Crystal & System & Theory & Remark & Zero-point energy correction to the adsorption energy before reaction [eV] \\
\hline
hydroxylated wurtzite ZnO (0001) bearing 5.6 bridging OH/nm² & reaction O-H* + SiCl4 → O-SiCl3* + HCl (first ligand exchange), 1.08 nm² cell & r2SCAN+rVV10 & the polar slab has an unscreened field & 0.06 \\